formula & space group & case & theory & remark & result \\
\hline
cobalt platinum palladium silicide (CoPtPdSi$_{3}$) & P4mm & - & AM05 & - & density of states within about 0.2 eV of the Fermi level 0.511 states/eV per atom \\
Cu$_{4}$ZnHgGe$_{2}$S$_{2}$Se$_{6}$ & Cm & -1.5% (001) biaxial strain & PBEsol & - & volume 21 Å³/atom \\
cobalt nickel arsenide (Co$_{2}$Ni$_{9}$As) & P4/mmm & -1.6% (001) biaxial strain & PBEsol+DMFT & - & largest lasting moment of a d shell in the paramagnet 1.349 μB; largest instantaneous moment of a d shell 1.771 μB; mass enhancement of the quasiparticles 2.677 \\
MgFeO2 & P4/mmm & - & PBEsol & - & volume 10 Å³/atom \\
niobium tungsten rhenium sulfide (Nb$_{2}$WReS$_{8}$) & Amm2 & - & HSE06 & doubtful: it includes the strain energy of another functional's geometry & energy relative to the Pmm2 order with 0% unlike pairs -73.69 meV/atom \\
HfZr2Cu & P4/mmm & - & MS-PBEl & - & formation energy -0.1 eV/atom \\
iridium indium bismuth oxide (IrIn$_{2}$BiO$_{8}$) & Cmmm & +1.6% equibiaxial strain in (001), other strain components zero & BEEF-vdW & - & calculated band gap 0.0 eV \\
SnTe3 & P4/nmm & - & PBEsol & - & formation energy -0.1 eV/atom \\